Simulation summary

1. TiRu4Ga3 (I4/mmm): r2SCAN net spin moment 0.0 μ_B/atom
2. AgB3O5 (#33): HSE06 net spin moment 0.0 μ_B/atom
3. Co24CsGe26 (#6): r2SCAN (remark: the magnetic order is undecided) net spin moment 0.1 μ_B/atom
4. Al2SiSe (#122): HSE06 net spin moment 0.0 μ_B/atom
5. LaIr2Si2 (I4/mmm): PBEsol net spin moment 0.0 μ_B/atom
6. NiK2P2 (#63): r2SCAN net spin moment 0.0 μ_B/atom
7. PtZn4O6 (#71): HSE06 net spin moment 0.0 μ_B/atom
8. Sc2SiSe (#63): r2SCAN net spin moment 0.0 μ_B/atom
9. AlLiRb2As2 (#51): HSE06+D3 net spin moment 0.0 μ_B/atom
10. Ga16PtNi7S32 (#12): r2SCAN+U+rVV10 net spin moment 0.0 μ_B/atom
11. Th2MoO12As2 (#15): r2SCAN net spin moment 0.0 μ_B/atom
12. Cu2Cd2Zn5GeS10 (Pmm2): r2SCAN+rVV10 net spin moment 0.0 μ_B/atom